DFT results

At the r2SCAN+U+rVV10 shifted to the HSE06 gap level, CrTiBr6 (C2/c) shows a n_c(589 nm) of 2.20, a b-axis refractive index at 589 nm of 2.34 and a RI at 589 nm (along a) of 2.35.

At the r2SCAN level, TiCrP (P-62m) shows an imaginary part of the interband dielectric function at 0.5 eV of 52, an imaginary part of the interband dielectric function at 0.75 eV of 26, an imaginary part of the interband dielectric function at 1 eV of 24, an imaginary part of the interband dielectric function at 1.25 eV of 29, an imaginary part of the interband dielectric function at 1.5 eV of 39 and an imaginary part of the interband dielectric function at 2 eV of 31.

According to r2SCAN, Mn2CuGa4 (I4/mmm) has a zz component of the Mn electric-field-gradient tensor in its principal axis system of -2.00 ×10²¹ V/m², a Mn quadrupolar asymmetry parameter η_Q of 0.87, a Mn NQCC (absolute value) of 16.0 MHz, a highest-frequency Mn NQR line of 4.32 MHz, a zz component of the Cu electric-field-gradient tensor in its principal axis system of 0.42 ×10²¹ V/m² and a Cu quadrupolar asymmetry parameter η_Q of 0.00.

According to r2SCAN+rVV10, GeTaS3 (Pnma) has an average Bader volume of Ge of 20.7 Å³, an average Bader volume of Ta of 12.4 Å³ and an average Bader volume of S of 26.6 Å³.

According to r2SCAN, Ru3Rh (P63/mmc) has an imaginary part of the interband dielectric function at 3 eV of 33 and an imaginary part of the interband dielectric function at 5 eV of 7.7.

At the r2SCAN+rVV10 level, BaSrNi3 (P3m1) shows an elastic stiffness C11 of 112 GPa, an elastic stiffness C12 of 38.3 GPa, an elastic stiffness C13 of 6.9 GPa, an elastic stiffness C33 of 47.9 GPa, an elastic stiffness C44 of 2.2 GPa and an elastic stiffness C14 of -0.5 GPa.

At the r2SCAN level, LiAm(CO3)2 (C2/c) shows a modulus of the Am atomic spin moment with SO coupling of 5.42 Bohr magnetons and a spin contribution to the total magnetic moment with SOC of 5.83 μB per formula unit.

At the r2SCAN+rVV10 level, Ba3PdAs4 (Immm) shows an average Bader charge of Ba of 1.30 e, an average Bader charge of Pd of -0.29 e and an average Bader charge of As of -0.90 e.

According to r2SCAN, potassium silicide (P-43n) has a dE_g/dP of 88.8 meV/GPa, a calculated volumetric deformation potential of the energy gap of -1.58 eV, a calculated hydrostatic deformation potential of the lowest direct gap (dE/d ln V) of -1.58 eV and a hydrostatic bulk modulus of 17.8 GPa.

At the r2SCAN level, InCrSeF2 (P4/mmm) shows a magnetic moment on the chromium atom of 2.98 Bohr magnetons.

According to r2SCAN, La4Zn3Sn (R-3m) has an average Bader volume of La of 25.7 Å³, an average Bader volume of Zn of 27.2 Å³ and an average Bader volume of Sn of 38.2 Å³.

At the r2SCAN level, Cs2CaIBr3 (Immm) shows a r2SCAN-calculated gap in the absence of spin-orbit effects of 4.83 eV.